DFT results

## TiMoRe2 (Fm-3m), -3% (110) biaxial strain, out-of-plane dimension fixed
PET-OMat-S (machine-learned potential) results
strain-induced change in total energy: 58.29 meV/atom
average in-plane stress (σxx + σyy)/2 (tensile > 0): -22.11 GPa

## zinc silicon nitride (R3m), -0.75% [11-20] uniaxial strain
PET-OMAD-S (machine-learned potential) results
strain-induced change in total energy: 0.484 meV/atom
uniaxial tensile stress (negative in compression): -1.936 GPa